Hf3Sb (space group I-4), (110) slab
functional: DFT (r2SCAN)
adsorption energy of H by r2SCAN: -1.24 eV

Na(O2)2 (space group P2/m)
functional: hybrid DFT (HSE06)
formation energy: -0.42 eV/atom